Q: What does r2SCAN meta-GGA give for monoclinic manganese vanadium aluminum boride MnV3Al2B4 in Cm?
A: The mean nearest-neighbour (NN) distance of manganese for a coordination number of 6 is 2.182 Å and the mean nearest-neighbour (NN) distance of vanadium for a coordination number of 6 is 2.210 Å.